| Formula | Symmetry | System | Theory | Remark | Result |
|---|---|---|---|---|---|
| Al5 As1 P4 | Imm2 | - | vdW-DF-cx | doubtful: it includes the strain energy of another functional's geometry | ΔEf -0.6 eV per atom |
| Ga2 In1 Sb3(010) | Imm2 | 6.7 Å thick film | GGA-PBE | - | electron affinity χ 4.5 eV |
| N5 Sc3 Y2 | C2/m | neutral missing scandium atom (site 1 of 2), 30 atoms per supercell | GGA-PBEsol | doubtful: the moment doesn't fit the electron count, so bands are partly filled on this k-mesh | total magnetization of the cell 0.825 μ_B; maximum site-projected spin moment 0.237 μ_B |
| CaZnO2 | R-3m | - | HSE03 | - | computed E_gap 3.7 eV |